Calculated properties

| crystal | case | functional | remark | areal density of contacts from the film's Zr to the electrode's Si [per nm²] | shortest length of contacts from the film's Zr to the electrode's Si [Å] | mean length of contacts from the film's Zr to the electrode's Si [Å] | areal density of contacts from the film's Hf to the electrode's Si [per nm²] | shortest length of contacts from the film's Hf to the electrode's Si [Å] | mean length of contacts from the film's Hf to the electrode's Si [Å] |
|---|---|---|---|---|---|---|---|---|---|
| metal-ferroelectric-metal stack of (001)-oriented Pca2_1 Hf0.5Zr0.5O2 and Si-terminated CoSi2(001) at zero bias | 8 cation planes thick, ordered alloy, fluorite-type CoSi2 strained to fit the film, abrupt single-domain model, polarization counted from cubic fluorite, with 1/2 O removed and 1/2 F added for each outermost cation at its top interface, polarized away from the top interface, at the interface that the polarization points away from | r²SCAN+rVV10 | not checked against measurements; the electrode is strained by up to 5.1% | 3.8 | 3.02 | 3.02 | 7.6 | 3.07 | 3.19 |